Simulation summary

Ba4SrZr5O15 (Cmmm) was studied in BLYP, where its theoretical smallest direct gap equals 3.303 eV.

Within HSE06@PBE, berndtite (SnS2) (P-3m1, #164) (-1% uniaxial strain along [11-20]) is found to have a theoretical smallest direct gap of 2.673 eV. As measured, unstrained SnS2 (CdI2 type, P-3m1) has a smallest direct gap of 2.88 eV (single crystal, forbidden direct transitions, optical absorption).